Simulation summary

## ZrW2O8 (space group C2/m, #12)
r²SCAN+rVV10 results
mean Bader charge on zirconium atoms: 2.79 e
mean Bader charge on tungsten atoms: 3.04 e
mean Bader charge on oxygen atoms: -1.11 e

## Ba2MgIn2 (space group C2/m, #12)
r2SCAN meta-GGA results
mean Bader charge on barium atoms: 1.12 e
mean Bader charge on magnesium atoms: 1.04 e
mean Bader charge on indium atoms: -1.64 e

## SrMgPdAg (space group R3m, #160)
r2SCAN meta-GGA results
mean Bader charge on strontium atoms: 1.37 e
mean Bader charge on magnesium atoms: 1.41 e
mean Bader charge on palladium atoms: -1.67 e
mean Bader charge on silver atoms: -1.11 e

## Y2ScAl (space group P4/mmm, #123)
r2SCAN meta-GGA results
mean Bader charge on yttrium atoms: 0.90 e
mean Bader charge on scandium atoms: 0.44 e
mean Bader charge on aluminum atoms: -2.24 e

## RbNbO(SO4)2 (space group Pnma)
r2SCAN meta-GGA results
mean Bader charge on rubidium atoms: 0.93 e
mean Bader charge on niobium atoms: 2.84 e
mean Bader charge on sulfur atoms: 4.09 e
mean Bader charge on oxygen atoms: -1.33 e

## ordered Ba0.5Sr0.5Mg5 (space group Pmmm, #47)
r2SCAN meta-GGA results
mean Bader charge on barium atoms: 1.05 e
mean Bader charge on strontium atoms: 1.28 e
mean Bader charge on magnesium atoms: -0.23 e

## FePd2Pt (space group P4/mmm, #123)
r2SCAN meta-GGA results
mean Bader charge on iron atoms: 0.68 e
mean Bader charge on palladium atoms: -0.23 e
mean Bader charge on platinum atoms: -0.21 e

## NiFeCrO4 (space group P4122)
r²SCAN+U results
mean Bader charge on nickel atoms: 1.33 e
mean Bader charge on iron atoms: 1.81 e
mean Bader charge on chromium atoms: 1.88 e
mean Bader charge on oxygen atoms: -1.26 e